DFT results

Task: estimate the DFT-r2SCAN result for Cs3Rb2CuBiSb (space group No. 160) (at 2 GPa).
Answer: average volume per atom 38.9 Å³/atom

Task: estimate the DFT-PBEsol result for HfPdCu (space group No. 107) (-1.5% biaxial strain in the (110) plane).
Answer: average volume per atom 15.3 Å³/atom